Simulation summary

Li3In (space group I4/mmm) by r²SCAN => B0 26 GPa
tetragonal CoNb4Zr (space group P4/mmm, no. 123) by SevenNet-l3i5 (machine-learned potential) => B0 142 GPa
trigonal BaO8SnV2 (space group P-3m1, no. 164), in the unit cell of BaTiV2O8 by GGA-PBEsol => B0 93 GPa
orthorhombic BeTe2Zn (space group Pna21, no. 33) by MACE-MPA-0 (machine-learned potential) => B0 54 GPa
monoclinic Co3NiPt2 (space group C2/m, no. 12) by EAM (force field) => B0 200 GPa
monoclinic As2BiLa4Sb (space group P2/m, no. 10) by PET-OMAD-S (machine-learned potential) => B0 56 GPa
hexagonal CuLa3S7Zr (space group P63, no. 173) by r²SCAN => B0 56 GPa
NbV2Pb6 (space group C222) by PET-OMat-S (machine-learned potential) => B0 40 GPa
orthorhombic Co7Cu (space group Imm2, no. 44) by EAM (force field) => B0 180 GPa
hexagonal Ni7V (space group P-6m2, no. 187) by GGA-PBEsol => B0 238 GPa
hexagonal BCo6Pb2 (space group P-62m, no. 189) by PET-OMat-S (machine-learned potential) => B0 100 GPa
rhombohedral MgRu4Ti3 (space group R-3m, no. 166) by GGA-PBEsol => B0 207 GPa
Ga6Se3S2 (space group R-3m) by PET-OMat-S (machine-learned potential) => B0 42 GPa
rhombohedral C3HfNb2W (space group R3m, no. 160) by PET-OMat-S (machine-learned potential) => B0 254 GPa
Ba2SrCdTe4 (space group P2/m) by r²SCAN => B0 35 GPa
trigonal BaBiO6Pt (space group P312, no. 149) by SevenNet-0 (machine-learned potential) => B0 81 GPa
MgTiTe2 (space group P63/mmc) by GGA-PBEsol => B0 67 GPa
Hg6S2SeTe3 (space group P3m1) by Stillinger-Weber (force field) => B0 49 GPa
rhombohedral Cu2MnPt2 (space group R-3m, no. 166), in the unit cell of Pt2Cu2Al by r²SCAN => B0 187 GPa
rhombohedral BiCs2I6In (space group R-3, no. 148) by MACE-MPA-0 (machine-learned potential) => B0 11 GPa
rhombohedral BO3Rh (space group R-3c, no. 167) by PET-OMat-S (machine-learned potential) => B0 203 GPa
trigonal BaGd2Se3 (space group P-3m1, no. 164) by PET-OMat-S (machine-learned potential) (remark: not the ground state) => B0 53 GPa
orthorhombic InSnTi (space group Cmcm, no. 63) by PET-MAD-S 1.6 (machine-learned potential) => B0 81 GPa
monoclinic ordered Ta0.5Nb0.5AsP (space group Pm, no. 6) by SevenNet-l3i5 (machine-learned potential) => B0 144 GPa
VMnCoNi (space group Pmmm) by GGA-PBEsol (remark: doubtful) => B0 225 GPa
rhombohedral Al4Ir2Rh (space group R-3m, no. 166) by PET-OMat-S (machine-learned potential) => B0 170 GPa
tetragonal GeO4Ti (space group I-4m2, no. 119) by AM05 => B0 194 GPa
trigonal Hf5Ta4 (space group P-3m1, no. 164) by GGA-PBEsol => B0 137 GPa
Y3ZrO (space group Pm-3m) by LDA => B0 89 GPa
orthorhombic Be2Cd3Se4Te (space group Imm2, no. 44) by GGA-PBEsol => B0 53 GPa
tetragonal GaNb2 (space group I4/mmm, no. 139) by r²SCAN => B0 168 GPa
hexagonal AuC2GeW4 (space group P-6m2, no. 187) by GGA-PBEsol => B0 258 GPa